Calculated properties

| Formula | System | Method | Remark | E_final − E_initial (relaxed slab + outgoing species at rest vs. untouched slab + free projectile) [eV] |
|---|---|---|---|---|
| H-passivated 2×1 Si(100) surface with each dimer atom capped by a single H | one impact of a neutral 25 eV Kr atom, incident along the normal, aimed at a point 0.1 Å from the highest Si atom, on a line that passes 0.58 Å from H 1.4 Å above the top and 0.10 Å from Si at the top, slab at 0 K | r2SCAN | not checked against measurements; not converged with the k-mesh; one trajectory, not a mean | 8.00 |